{"formula": "37° (-1 -1 2 1)/(-1 1 0 0) asymmetric GB in hcp Ru", "xc": "PBEsol + Landauer transport", "remark": "the same calculation in r2SCAN missed its lab check", "ASR (area-specific resistance) [fΩ m²]": 0.860, "mean reflection coefficient for electrons arriving from the (-1 -1 2 1) grain [%]": 57.9, "mean reflection coefficient for electrons arriving from the (-1 1 0 0) grain [%]": 54.1, "Landauer conductance per unit area [×10¹⁵ S/m²]": 0.6507}
{"formula": "fcc Rh(111) / 7 atomic planes of Ta-terminated rock-salt TaN(111) / fcc Cu(111) junction", "case": "lowest layer named first, shared in-plane supercell holding 12:9:13 surface cells, peak strain 1.2%, angle between close-packed rows across the lower interface 30°, across the upper 14°", "xc": "r²SCAN + Landauer transport", "remark": "this method missed its lab check on sharp joins of pure metals; an idealized interface; a layer is distorted or partly rebuilt; it has moments that may be an artifact; a lower structure may exist", "ASR (area-specific resistance) [fΩ m²]": 2.49, "mean electron reflectivity seen from the lower Rh [%]": 85.9, "mean electron reflection probability for incidence from the upper Cu [%]": 71.6, "Landauer conductance per unit area [×10¹⁵ S/m²]": 0.3163}
{"formula": "CsCl-type NiAl(110) with 6.9 N/nm² at its interface with another CsCl-type NiAl(110)", "case": "bottom-to-top order, close-packed directions parallel", "xc": "r²SCAN + Landauer transport", "remark": "this method missed its lab check on sharp joins of pure metals; an idealized interface; a lower structure may exist", "ASR (area-specific resistance) [fΩ m²]": 1.23, "mean reflection coefficient for electrons [%]": 55.8, "Landauer conductance per unit area [×10¹⁵ S/m²]": 0.4538}
{"formula": "rock-salt TiN(111)–fcc Al(111) boundary where TiN ends in a plane of N atoms", "case": "bottom-up, ≤ 3% lattice strain, aligned close-packed directions", "xc": "LAK + Landauer transport", "remark": "the same calculation in r2SCAN missed its lab check on sharp joins of pure metals; an idealized interface", "ASR (area-specific resistance) [fΩ m²]": 1.99, "mean electron reflectivity (incidence from the lower TiN) [%]": 72.3, "mean electron reflection probability for incidence from the upper Al [%]": 71.7, "Landauer conductance per unit area [×10¹⁵ S/m²]": 0.3619}
{"formula": "bcc Mo(110) / Pmmn Cu3Al(100) junction", "case": "from bottom to top, interface supercell of 10:3 surface cells, strain no more than 1.1%, close-packed rows 5° off those of the crystal before", "xc": "PBEsol + Landauer transport", "remark": "the same calculation in r2SCAN missed its lab check on sharp joins of pure metals; an idealized interface", "ASR (area-specific resistance) [fΩ m²]": 1.52, "mean electron reflectivity seen from the lower Mo [%]": 65.9, "average electron reflection probability on incidence from the upper Cu3Al [%]": 60.7, "Landauer conductance per unit area [×10¹⁵ S/m²]": 0.4167}
{"formula": "N-terminated rock-salt TiN(111) / bcc W(110) junction", "case": "bottom layer first, 9 lower to 10 upper surface cells, strain at most 0.9%, close-packed rows parallel", "xc": "r²SCAN + Landauer transport", "remark": "this method missed its lab check on sharp joins of pure metals; an idealized interface", "ASR (area-specific resistance) [fΩ m²]": 1.49, "mean electron reflectivity (incidence from the lower TiN) [%]": 69.5, "mean electron reflection probability for incidence from the upper W [%]": 50.6, "Landauer conductance per unit area [×10¹⁵ S/m²]": 0.4032}
{"formula": "Al-terminated θ-CuAl2(110) / 4 atomic planes of bcc W(110) / Al-terminated θ-CuAl2(110) junction", "case": "lowest layer named first, shared in-plane supercell holding 4:11:4 surface cells, peak strain 3%, angle between close-packed rows across the lower interface 14°, across the upper 14°", "xc": "LAK + Landauer transport", "remark": "the same calculation in r2SCAN missed its lab check on sharp joins of pure metals; an idealized interface; may not be converged; a lower structure may exist", "ASR (area-specific resistance) [fΩ m²]": 4.62, "mean reflection coefficient for electrons [%]": 80.2, "Landauer conductance per unit area [×10¹⁵ S/m²]": 0.1736}
{"formula": "Σ5 (110)/(7-10)[001] asymmetric tilt grain boundary in bcc Ta", "xc": "PBEsol + Landauer transport", "remark": "the same calculation in r2SCAN missed its lab check; may depend on the cell's size", "ASR (area-specific resistance) [fΩ m²]": 0.767, "mean reflection coefficient for electrons arriving from the (110) grain [%]": 57.1, "mean reflection coefficient for electrons arriving from the (7-10) grain [%]": 58.5, "Landauer conductance per unit area [×10¹⁵ S/m²]": 0.7541}
{"formula": "Σ5 (210)[001] symmetric tilt grain boundary in CsCl-type RuAl", "xc": "LAK + Landauer transport", "remark": "the same calculation in r2SCAN missed its lab check on pure metals' clean boundaries", "ASR (area-specific resistance) [fΩ m²]": 1.94, "mean reflection coefficient for electrons [%]": 72.1, "Landauer conductance per unit area [×10¹⁵ S/m²]": 0.3709}
{"formula": "antiphase boundary on (0 0 1) with displacement vector 1/2[1 0 0] in fluorite NiSi2", "xc": "LAK + Landauer transport", "remark": "the same calculation in r2SCAN missed its lab check on pure metals' clean boundaries", "ASR (area-specific resistance) [fΩ m²]": 0.729, "mean reflection coefficient for electrons [%]": 26.4, "Landauer conductance per unit area [×10¹⁵ S/m²]": 0.3624}
{"formula": "Os-rich (2 1 0) antiphase boundary with displacement vector 1/2[1 -1 1] in CsCl-type OsAl", "xc": "r²SCAN + Landauer transport", "remark": "this method missed its lab check on pure metals' clean boundaries", "ASR (area-specific resistance) [fΩ m²]": 1.86, "mean reflection coefficient for electrons [%]": 71.2, "Landauer conductance per unit area [×10¹⁵ S/m²]": 0.3833}
{"formula": "(31-43) twin grain boundary in hcp osmium", "xc": "PBEsol with spin–orbit coupling + Landauer transport", "remark": "the same calculation in r2SCAN missed its lab check", "ASR (area-specific resistance) [fΩ m²]": 0.966, "mean reflection coefficient for electrons [%]": 54.8, "Landauer conductance per unit area [×10¹⁵ S/m²]": 0.5672}
{"formula": "rock-salt ZrN(001) / bcc Mo(110) junction", "case": "from bottom to top, interface supercell of 4:6 surface cells, strain no more than 1.5%, close-packed rows 11° off those of the crystal before", "xc": "PBEsol + Landauer transport", "remark": "the same calculation in r2SCAN missed its lab check on sharp joins of pure metals; an idealized interface", "ASR (area-specific resistance) [fΩ m²]": 1.71, "mean electron reflectivity (incidence from the lower ZrN) [%]": 63.5, "mean electron reflection probability for incidence from the upper Mo [%]": 68.2, "Landauer conductance per unit area [×10¹⁵ S/m²]": 0.3846}
{"formula": "the fcc Ir(111) / 4 atomic planes of CsCl-type NiAl(110) / fcc Ir(111) junction", "case": "listed from the bottom up, matched at 13:7:13 surface cells, strained by up to 1.8%, close-packed rows parallel, the two leads twinned", "xc": "r²SCAN + Landauer transport", "remark": "this method missed its lab check on sharp joins of pure metals; an idealized interface", "ASR (area-specific resistance) [fΩ m²]": 1.30, "mean reflection coefficient for electrons [%]": 71.2, "Landauer conductance per unit area [×10¹⁵ S/m²]": 0.5486}
{"formula": "Σ19 (532)[-111] symmetric tilt grain boundary in bcc Nb", "xc": "PBEsol + Landauer transport", "remark": "the same calculation in r2SCAN missed its lab check; may depend on the cell's size", "ASR (area-specific resistance) [fΩ m²]": 0.566, "mean reflection coefficient for electrons [%]": 51.8, "Landauer conductance per unit area [×10¹⁵ S/m²]": 0.9149}
{"formula": "W/F/W sandwich with bcc (110) leads and an F coverage of 7 atoms/nm²", "case": "bottom-to-top order, close-packed directions parallel", "xc": "PBEsol with spin–orbit coupling + Landauer transport", "remark": "the same calculation in r2SCAN missed its lab check on sharp joins of pure metals; an idealized interface", "ASR (area-specific resistance) [fΩ m²]": 1.27, "mean reflection coefficient for electrons [%]": 48.7, "Landauer conductance per unit area [×10¹⁵ S/m²]": 0.3829}
{"formula": "the C54 TiSi2(001) / 7.7 O atoms per nm² / bcc Mo(110) junction", "case": "listed from the bottom up, matched at 4:11 surface cells, strained by up to 2%, each crystal's close-packed rows turned from the last one's by 13°, with a the shortest axis and c the longest", "xc": "r²SCAN + Landauer transport", "remark": "this method missed its lab check on sharp joins of pure metals; an idealized interface; a lower structure may exist", "ASR (area-specific resistance) [fΩ m²]": 3.39, "mean electron reflectivity (incidence from the lower TiSi2) [%]": 60.5, "mean electron reflection probability for incidence from the upper Mo [%]": 81.8, "Landauer conductance per unit area [×10¹⁵ S/m²]": 0.2100}
{"formula": "the bcc W(110) / D022 Al3Nb(112) junction", "case": "listed from the bottom up, matched at 12:3 surface cells, strained by up to 1%, close-packed rows parallel", "xc": "PBEsol + Landauer transport", "remark": "the same calculation in r2SCAN missed its lab check on sharp joins of pure metals; an idealized interface; sensitive to the cell, as the crystal has few channels", "ASR (area-specific resistance) [fΩ m²]": 9.92, "mean electron reflectivity seen from the lower W [%]": 92.7, "average electron reflection probability on incidence from the upper Al3Nb [%]": 38.5, "Landauer conductance per unit area [×10¹⁵ S/m²]": 0.06609}
{"formula": "interface joining the (111) face of fcc copper to the (0001) face of hcp ruthenium", "case": "most stable of 3 small samples, stacked bottom to top, 13:12 surface unit cells, max. strain 1.4%, 16° twist between close-packed directions, the two interfacial planes randomly intermixed (~50% of atoms exchanged)", "xc": "LAK + Landauer transport", "remark": "the same calculation in r2SCAN missed its lab check on sharp joins of pure metals; the mixing is imposed, and needn't be stable", "ASR (area-specific resistance) [fΩ m²]": 0.997, "mean electron reflectivity seen from the lower Cu [%]": 48.2, "mean electron reflection probability for incidence from the upper Ru [%]": 66.8, "Landauer conductance per unit area [×10¹⁵ S/m²]": 0.5766}
{"formula": "Σ57 (227)[1-10] symmetric tilt grain boundary in CsCl-type RhAl", "xc": "PBEsol + Landauer transport", "remark": "the same calculation in r2SCAN missed its lab check on pure metals' clean boundaries", "ASR (area-specific resistance) [fΩ m²]": 2.41, "mean reflection coefficient for electrons [%]": 52.3, "Landauer conductance per unit area [×10¹⁵ S/m²]": 0.2172}
{"formula": "the Σ59 (7-13)[11-2] symmetric tilt grain boundary in rock-salt TiC", "xc": "r²SCAN + Landauer transport", "remark": "this method missed its lab check on pure metals' clean boundaries", "ASR (area-specific resistance) [fΩ m²]": 24.5, "mean reflection coefficient for electrons [%]": 88.7, "Landauer conductance per unit area [×10¹⁵ S/m²]": 0.03623}
{"formula": "the bcc Mo(110) / 4 atomic planes of bcc Ta(110) / bcc Mo(110) junction", "case": "listed from the bottom up, strained by up to 3.1%, close-packed rows parallel", "xc": "PBEsol + Landauer transport", "remark": "the same calculation in r2SCAN missed its lab check on sharp joins of pure metals; an idealized interface", "ASR (area-specific resistance) [fΩ m²]": 0.738, "mean reflection coefficient for electrons [%]": 46.5, "Landauer conductance per unit area [×10¹⁵ S/m²]": 0.6296}
{"formula": "Ti substituting for Si at the asymmetric 82° grain boundary (-1 3 -2)/(-1 0 1) in C54 TiSi2", "case": "lowest arrangement found, 9.93 antisite atoms per nm², with a the shortest axis and c the longest", "xc": "LAK + Landauer transport", "remark": "the same calculation in r2SCAN missed its lab check on pure metals' clean boundaries; a lower structure may exist; may depend on the cell's size", "ASR (area-specific resistance) [fΩ m²]": 3.33, "mean reflection coefficient for electrons arriving from the (-1 3 -2) grain [%]": 67.7, "mean reflection coefficient for electrons arriving from the (-1 0 1) grain [%]": 68.5, "Landauer conductance per unit area [×10¹⁵ S/m²]": 0.2045}
{"formula": "asymmetric 27.8° grain boundary (2 -8 7)/(-10 4 1) (Σ13) in fluorite CoSi2", "xc": "r²SCAN + Landauer transport", "remark": "this method missed its lab check on pure metals' clean boundaries; a lower structure may exist; a form of nearly equal energy has another resistance", "ASR (area-specific resistance) [fΩ m²]": 2.04, "mean reflection coefficient for electrons arriving from the (2 -8 7) grain [%]": 62.2, "mean reflection coefficient for electrons arriving from the (-10 4 1) grain [%]": 62.0, "Landauer conductance per unit area [×10¹⁵ S/m²]": 0.3046}
{"formula": "L12 Al3Sc(111) / 11 atomic planes of Ta-terminated rock-salt TaN(111) / L12 Al3Sc(111) junction", "case": "films in order from the bottom, supercell of 4/13/4 surface cells, strained ≤ 2.1% to match, close-packed rows of each film at 14° then 14° to those of the film below, lower and upper leads as twin variants", "xc": "r²SCAN + Landauer transport", "remark": "this method missed its lab check on sharp joins of pure metals; an idealized interface", "ASR (area-specific resistance) [fΩ m²]": 4.42, "mean reflection coefficient for electrons [%]": 70.4, "Landauer conductance per unit area [×10¹⁵ S/m²]": 0.1591}
{"formula": "59° asymmetrical (-9 3 4)//(7 -1 -16) boundary in C11b-structured WSi2", "xc": "PBEsol with spin–orbit coupling + Landauer transport", "remark": "the same calculation in r2SCAN missed its lab check on pure metals' clean boundaries; a lower structure may exist; sensitive to the cell, as the crystal has few channels", "ASR (area-specific resistance) [fΩ m²]": 19.1, "mean reflection coefficient for electrons arriving from the (-9 3 4) grain [%]": 71.8, "mean reflection coefficient for electrons arriving from the (7 -1 -16) grain [%]": 76.5, "Landauer conductance per unit area [×10¹⁵ S/m²]": 0.03874}
{"formula": "junction with 4 atomic layers of bcc W(110) sandwiched between two bcc Mo(110) electrodes", "case": "bottom-up, ≤ 0.4% lattice strain, aligned close-packed directions", "xc": "PBEsol + Landauer transport", "remark": "the same calculation in r2SCAN missed its lab check on sharp joins of pure metals; an idealized interface", "ASR (area-specific resistance) [fΩ m²]": 0.306, "mean reflection coefficient for electrons [%]": 26.8, "Landauer conductance per unit area [×10¹⁵ S/m²]": 0.8738}
{"formula": "Ir2Si-terminated MnP-type IrSi(101) / 7.3 Cl atoms per nm² / Ir2Si-terminated MnP-type IrSi(101) junction", "case": "bottom layer first, close-packed rows kept parallel, leads in twinned orientation", "xc": "PBEsol + Landauer transport", "remark": "the same calculation in r2SCAN missed its lab check on sharp joins of pure metals; an idealized interface; may not be converged", "ASR (area-specific resistance) [fΩ m²]": 8.39, "mean reflection coefficient for electrons [%]": 68.4, "Landauer conductance per unit area [×10¹⁵ S/m²]": 0.08142}
{"formula": "Cu(111)–Rh(111) junction of two fcc metals", "case": "most stable of 3 small samples, stacked bottom to top, 13:12 surface unit cells, max. strain 1.1%, 16° twist between close-packed directions, the two interfacial planes randomly intermixed (~25% of atoms exchanged)", "xc": "PBEsol + Landauer transport", "remark": "the same calculation in r2SCAN missed its lab check on sharp joins of pure metals; the mixing is imposed, and needn't be stable", "ASR (area-specific resistance) [fΩ m²]": 0.648, "mean electron reflectivity seen from the lower Cu [%]": 31.9, "mean electron reflection probability for incidence from the upper Rh [%]": 66.1, "Landauer conductance per unit area [×10¹⁵ S/m²]": 0.7566}
{"formula": "the fcc Rh(111) / 7 atomic planes of Ta-terminated rock-salt TaN(111) / fcc Rh(111) junction", "case": "listed from the bottom up, matched at 4:3:4 surface cells, strained by up to 0.1%, each crystal's close-packed rows turned from the last one's by 30° then 30°, the two leads aligned", "xc": "PBEsol + Landauer transport", "remark": "the same calculation in r2SCAN missed its lab check on sharp joins of pure metals; an idealized interface", "ASR (area-specific resistance) [fΩ m²]": 1.17, "mean reflection coefficient for electrons [%]": 72.2, "Landauer conductance per unit area [×10¹⁵ S/m²]": 0.6147}
{"formula": "fcc Ir(111) / ≈10 Å melt-quenched a-W2C / fcc Ir(111)", "case": "minimum energy among 3 small samples, stack listed from the bottom, parallel close-packed rows, electrodes aligned with each other", "xc": "PBEsol + Landauer transport", "remark": "the same calculation in r2SCAN missed its lab check on sharp joins of pure metals; a learned potential made the glass", "ASR (area-specific resistance) [fΩ m²]": 2.69, "mean reflection coefficient for electrons [%]": 83.9, "Landauer conductance per unit area [×10¹⁵ S/m²]": 0.3115}
{"formula": "bcc W(110) / Ir2Si-terminated MnP-type IrSi(101) junction", "case": "bottom layer first, 15 lower to 4 upper surface cells, strain at most 2.4%, close-packed rows parallel", "xc": "LAK + Landauer transport", "remark": "the same calculation in r2SCAN missed its lab check on sharp joins of pure metals; an idealized interface; may not be converged; a lower structure may exist", "ASR (area-specific resistance) [fΩ m²]": 5.30, "mean electron reflectivity seen from the lower W [%]": 82.6, "average electron reflection probability on incidence from the upper IrSi [%]": 46.3, "Landauer conductance per unit area [×10¹⁵ S/m²]": 0.1215}